First-principles data

Crystal	Space group	Functional	Result
ZnFeGaO4	Imma	r²SCAN+U	electron mass parallel to the b-axis 0.98 m₀; electron mass parallel to the a-axis 4.9 m₀
SrZn2AlGe	Imm2	r²SCAN	product of resistivity and electron mean free path along the least favourable axis 55.4 ×10⁻¹⁶ Ω m²
CaNb3Se6	P63/mcm	r²SCAN	EFG V_zz (Ca) -2.33 ×10²¹ V/m²; η_Q(Ca) 0.00; size of the Ca NMR quadrupolar coupling C_Q 2.30 MHz; frequency of the uppermost Ca NQR line 0.493 MHz; EFG V_zz (Se) -4.83 ×10²¹ V/m²; η_Q(Se) 0.27
C11H9ClCuN9	P21/m	r²SCAN+rVV10	net spin moment 0.00 Bohr magnetons per atom
La2MgZnS5	Cmc21	HSE	calculated band gap 2.02 eV
Ba3Ti2VO8	P-3m1	r²SCAN+U	average QTAIM charge of Ba 1.57 e; average QTAIM charge of Ti 2.18 e; average QTAIM charge of V 1.59 e; average QTAIM charge of O -1.34 e
CaMn4P12	Im-3	r²SCAN	imaginary part of the interband dielectric function at 3 eV 20; imaginary part of the interband dielectric function at 5 eV 16
Mg5Ag4Ge	P4/mmm	r²SCAN	compression modulus 68 GPa